crystal	system	theory	remark	result
aqueous hydrolysis of Ge(OH)$_{3}$-OH at the Ge–O linkage	3 further explicit waters, in pure water, associative path	ωB97M-V/C-PCM//B3LYP-D4	this method missed its lab check; the change with temperature is unreliable	log10 of the Eyring rate per bond in s⁻¹ (80 °C, in pure water) 1.5; log10 of the Eyring rate per bond in s⁻¹ (160 °C, in pure water) 1.7
aqueous Ta-O scission with NH$_{3}$ as the etching species (TaO(OH)$_{2}$-OTaO(OH)$_{2}$ cluster for Ta$_{2}$O$_{5}$)	3 further explicit waters, etchant at 1 mol/L, a path on which the metal first binds the new group	LC-ωPBE-D3(BJ)/SMD//B3LYP-D4	this method missed its lab check; the change with temperature is unreliable; the metal has fewer neighbors than in many solids, so may react far more easily than its film; the metal may hold too few waters; ωB97M-V's barriers on metals are below measured ones; forms with a further bridge, which can be much lower, were left out	log10 of the Eyring rate per bond in s⁻¹ (80 °C, 1 mol/L of etchant) 2.5
SiF$_{3}$–OSiH$_{3}$ + H2O (aqueous Si–O cleavage, SiO$_{2}$ cluster model)	6 further explicit waters, in pure water, associative path	LC-ωPBE-D3(BJ)/SMD//B3LYP-D4	this method missed its lab check; the change with temperature is unreliable; rough, as its top isn't a saddle	log10 of the Eyring rate per bond in s⁻¹ (80 °C, in pure water) 7.4; log10 of the Eyring rate per bond in s⁻¹ (160 °C, in pure water) 6.9
aqueous Sn-O scission with H$_{3}$PO$_{4}$ as the etching species (Sn(OH)$_{3}$-OSn(OH)$_{3}$ cluster for SnO$_{2}$)	3 further explicit waters, etchant at 1 mol/L, a path on which the metal first binds the new group	ωB97M-V/C-PCM//B3LYP-D4	this method missed its lab check; the change with temperature is unreliable; the metal has fewer neighbors than in many solids, so may react far more easily than its film; the metal may hold too few waters; ωB97M-V's barriers on metals are below measured ones; forms with a further bridge, which can be much lower, were left out	log10 of the Eyring rate per bond in s⁻¹ (160 °C, 1 mol/L of etchant) 5.6